Calculated properties

* orthorhombic Cu<sub>2</sub>LiKBr<sub>4</sub> (space group I222), +0.5% [010] uniaxial strain: r²SCAN calculated smallest direct gap 3.025 eV
* orthorhombic Sn<sub>3</sub>AgAu<sub>4</sub> (space group Pmm2), +1% [001] uniaxial strain: PBEsol+D3(BJ) density of states within about 0.2 eV of the Fermi level 0.390 states/eV per atom
* tetragonal ZnPd<sub>6</sub>W (space group P4/mmm): SCAN density of states within about 0.2 eV of the Fermi level 0.276 states/eV per atom
* rhombohedral AgSr<sub>2</sub>O<sub>2</sub>Br (space group R-3m): SG4 mean electronic relative permittivity 3.929, long-wavelength refractive index (mean over directions) 1.982, birefringence (extraordinary less ordinary index) -0.028
* tetragonal PdRu<sub>5</sub>Si<sub>4</sub> (space group P4/mmm), lattice fixed to that of Ru<sub>5</sub>GeSi<sub>4</sub>: HSE06 density of states within about 0.2 eV of the Fermi level 0.464 states/eV per atom
* CdHgS2 (space group P3m1), +2.4% biaxial strain in the (0001) plane, other dimensions held: Stillinger-Weber (force field) energy relative to the unstrained cell 13.29 meV/atom, mean in-plane stress, positive in tension 3.406 GPa
* orthorhombic Co<sub>4</sub>Cs<sub>2</sub>Se<sub>3</sub>S (space group Amm2): GGA-PBEsol density of states within about 0.2 eV of the Fermi level 0.798 states/eV per atom, spin polarisation near the Fermi level 38.26 %, largest spin moment on one atom 0.755 μB
* cubic Fe (space group Fm-3m): PET-OMAD-S (machine-learned potential) bulk modulus 300 GPa; vs expt.: Fe (Im-3m): bulk modulus = 160 GPa (approximate)